Computed values

N12 predicts that CdZn3S3Te [R3m, No. 160] has a bulk modulus of 64 GPa. As measured, HfGeO4 (I41/a) has a bulk modulus of 242 GPa. SevenNet-0 (machine-learned potential) predicts that hafnium germanate (HfGeO4) [Pc, No. 7] has a bulk modulus of 186 GPa. PET-OMat-S (machine-learned potential) predicts that Hf2VGe2 [P4/mbm, No. 127] has a bulk modulus of 145 GPa. PET-OMat-S (machine-learned potential) gives Fe2Co3Al [C2/m, No. 12] a bulk modulus of 166 GPa. r2SCAN predicts that La2AsBi [P4/mmm, No. 123] (on the lattice of Y2AsBi) has a bulk modulus of 111 GPa. HISS predicts that Sc2PdGa2 [P4/mbm, No. 127] has a bulk modulus of 104 GPa. PET-OMAD-S (machine-learned potential) gives PtAg3 [I4/mmm, No. 139] a bulk modulus of 143 GPa. r2SCAN gives Cu2Ge [Fm-3m, No. 225] a bulk modulus of 113 GPa. PBEsol predicts that Cs2SI2Br4 [I4/mmm, No. 139] has a bulk modulus of 12 GPa. PET-OMAD-S (machine-learned potential) gives Zr7Mo [P4/mmm, No. 123] a bulk modulus of 92 GPa. PBEsol predicts that Cu3Au-type ZrIr3 has a bulk modulus of 300 GPa. MACE-MPA-0+D3(BJ) (machine-learned potential) predicts that CuAgAl2S3Te [Cm] has a bulk modulus of 69 GPa. PET-OMat-S (machine-learned potential) predicts that RuPd3Ir2Si3 [Amm2, No. 38] has a bulk modulus of 208 GPa. PBEsol predicts that CuTa3Nb2Ru6 [P4mm, No. 99] has a bulk modulus of 247 GPa. PET-MAD-S 1.6 (machine-learned potential) predicts that Ti7AlN2 [Fm-3m, No. 225] has a bulk modulus of 154 GPa. MACE-MPA-0 (machine-learned potential) gives CuBiO2 [P63/mmc, No. 194] a bulk modulus of 84 GPa. PET-MAD-S 1.6+D3(BJ) (machine-learned potential) predicts that Ca2Al2S5 [P-3m1] (on the lattice of Ca2Al2Se5) has a bulk modulus of 20 GPa. r2SCAN gives ScCu3P2 [P-3m1, No. 164] a bulk modulus of 126 GPa. PBEsol gives TiRu2Al5 [Pmmm, No. 47] a bulk modulus of 159 GPa. PBEsol predicts that Ni12AlSb3 [P4/mmm, No. 123] has a bulk modulus of 196 GPa. PBEsol predicts that Hf5In3 [Cmmm] has a bulk modulus of 108 GPa. PBEsol predicts that ZrTiPd2 [P4/mmm, No. 123] has a bulk modulus of 157 GPa. HSE06 gives Al8Ge [I4/mmm, No. 139] a bulk modulus of 79 GPa. r2SCAN gives lutetium oxyfluoride (LuOF) [R-3m, No. 166] a bulk modulus of 160 GPa. Stillinger-Weber (force field) predicts that Cd5Zn3Se6Te2 [R3m, No. 160] has a bulk modulus of 56 GPa. r2SCAN predicts that Ir7Cd [Fm-3m, No. 225] (on the lattice of Ir7Ga) has a bulk modulus of 384 GPa. PBEsol predicts that Sc3BiN [Pm-3m] (on the lattice of Sc3InN) has a bulk modulus of 119 GPa. r2SCAN gives MnCo2Pt9 [P4/mmm] a bulk modulus of 239 GPa. Experimentally, HgTe (F-43m) has a bulk modulus of 42.3 GPa (zincblende). LDA predicts that zinc-blende mercury telluride has a bulk modulus of 47 GPa. PET-OMat-S (machine-learned potential) gives YAgSi [P63/mmc, No. 194] a bulk modulus of 85 GPa. MACE-MPA-0 (machine-learned potential) predicts that MoCoFe2 [P4/mmm, No. 123] has a bulk modulus of 160 GPa. MACE-MPA-0 (machine-learned potential) gives CoNi2Sn4 [R-3m, No. 166] a bulk modulus of 99 GPa.